[rSCAN] gold: electronic density of states near the Fermi level (within about 0.2 eV) = 0.269 states/eV per atom, avg. Fermi velocity v_F = 14.28 10⁵ m/s
[PBEsol] Na₆LiAgS₄ [C2/m, No. 12], (010) biaxial strain, ε = -2%: a-axis lattice constant = 13.76 Å, b = 6.929 Å, c-axis length = 6.253 Å, theoretical density = 2.364 g/cm3, average nearest-neighbor distance ⟨d_NN⟩ = 2.527 Å, shortest Na–neighbor distance in the first coordination shell = 2.725 Å
[r²SCAN+D3(BJ)-ATM] In₅BN₆ [P31m, No. 157]: CBM effective mass = 0.07 m₀
[r²SCAN+rVV10] Pb₂HfSnO₆ [P4/mmm, No. 123], same cell size and shape as Pb₂TiSnO₆ (remark: doubtful): CBM effective mass = 0.28 m₀
[PBE] tetragonal barium peroxide, +3% uniaxial deformation along [110]: CBM effective mass = 0.60 m₀
[LDA] ordered Sn₀.₁₂₅Si₀.₈₇₅ [P2₁/m, No. 11]: volume per atom = 21.2 A^3/atom
[PBEsol] ordered Ge₀.₂₅Si₀.₇₅ [Cm, No. 8], +1% uniaxial deformation along [100]: reciprocal of the direction-averaged inverse hole effective mass = 0.180 m₀, strain energy per atom = 0.963 meV atom⁻¹, stress along the uniaxial loading direction (positive for tension) = 1.490 GPa
[PET-OMat-S+D3(BJ) (machine-learned potential)] wurtzite zinc telluride [P6₃mc, No. 186], -1% uniaxial deformation along [0001]: strain energy per atom = 0.800 meV atom⁻¹, stress along the uniaxial loading direction (positive for tension) = -0.919 GPa